First-principles data

clean copper (111) surface, ordered monolayer of the thiol C12H23F3S (R-SH → RS* + ½ H2, R = 12,12,12-trifluorododecyl), coverage 3.04 molecules nm⁻², 1 per surface cell / BEEF-vdW on rev-vdW-DF2 geometries (remark: not checked against measurements; without the metal adatoms that real thiolates bind) / energy change per molecule on reaction of the gas with the uncoated surface (negative if energy is released): -1.48 eV
CHCHCH adsorbed on Si-terminated C54-TiSi2(111) / rev-vdW-DF2 / net Bader charge of the adsorbate: -1.86 e / work function change upon adsorption at one adsorbate per 1.36 nm²: -0.18 eV / highest unscaled harmonic adsorbate frequency ω_max: 3040 1/cm